Within revPBE, a neutral vacancy on the hafnium sublattice (V(Hf)) (site 2 of 2) in hafnium zirconium oxide (Hf3ZrO8) (Amm2, no. 38) (24-atom cell) is found to have a calculated largest spacing between adjacent energy levels near the Fermi level of 4.217 eV and a calculated HOMO-LUMO gap of 0.000 eV.

SnGeSb4Te8 (R-3m, no. 166) was studied in rev-vdW-DF2, where its lattice constant a equals 4.326 Å and its cell length c equals 82.57 Å.